Calculated properties

At the HSE06 hybrid DFT level, B1 lead(II) selenide (shear strain of +4.5% between the [110] and [001] directions) shows a calculated lowest direct band-gap energy E_dir of 0.750 eV, a total energy per atom referenced to zero strain of 3.534 meV per atom and a stress in shear of 0.856 GPa. As measured, unstrained PbSe (rocksalt, Fm-3m) has a smallest direct gap of 0.29 eV (300 K).
At the DD-PBE0 level, tetragonal ordered MgSe0.5Te0.5 (P4/mmm) shows a calculated lowest direct band-gap energy E_dir of 1.644 eV.
According to DFT (PBEsol), cubic Mo3Bi (Pm-3n) has a B_0 of 215 GPa.
According to DD-r2SCANH, monoclinic CaPb2SnTe4 (P2/m) (uniaxial strain ∥ [001]: +1.2%) has a calculated lowest direct band-gap energy E_dir of 0.939 eV.